PBEsol gives In2GaAlN2P2 in Pm, No. 6 a calculated band gap of 0.00 eV.
LDA predicts that VMo6 in R-3m, No. 166 has a calculated band gap of 0.00 eV.
TM predicts that the (11-20) surface of BaLaNO in R3m (9.4 Å film) has a calculated band gap of 0.77 eV.
HSE06 gives BaRhZn2 in R3m, No. 160 a calculated band gap of 0.00 eV.
HISS predicts that Ti2V2GaS8(110) surface in Imm2, No. 44 (9.7 Å thick film) (remark: doubtful) has a calculated band gap of 1.27 eV.
TASK gives a (100) film of K2CdSiTe4 (approximately 13 Å thick, indexed in the ordered unit cell, with Se on the outermost Te sites) a calculated band gap of 2.52 eV.
HSE06 predicts that Mg3Y4Ru2 in P2/m, No. 10 has a calculated band gap of 0.00 eV.
HSE06 gives TaMoIr4Co2 in Pm, No. 6 a calculated band gap of 0.00 eV.
PBEsol+DMFT gives the (110) surface of TiCrIrZn in F-43m (6.4 Å film) a calculated band gap of 0.00 eV.
HISS predicts that Cd5S3SeTe in Imm2 has a calculated band gap of 1.69 eV.
HSE06+D3 gives a sheet of SnSe5 in C2/m, No. 12 (2 layers thick) a calculated band gap of 1.07 eV.
HSE12s predicts that ordered AlSb0.5P0.5 in I-42d, No. 122 has a calculated band gap of 1.27 eV.
HSE06 predicts that the (11-20) surface of AlB3As4 in R3m (7.0 Å film) has a calculated band gap of 1.23 eV.
HSE12s predicts that MnPdGa2(110) surface in P4/mmm, No. 123 (5.9 Å thick film) has a calculated band gap of 0.00 eV.
PBEsol gives Rb2WBr6(111) surface in Fm-3m, No. 225 (6.0 Å thick film) a calculated band gap of 0.00 eV.
PBEsol predicts that Sc5SeS5(010) surface in P-1, No. 2 (5.5 Å thick film) has a calculated band gap of 0.00 eV.